Q: What does HSE06+D3(BJ) give for As2CV2 [R-3m]?
A: The N(E) within ~0.2 eV of E_F is 0.379 states/eV per atom.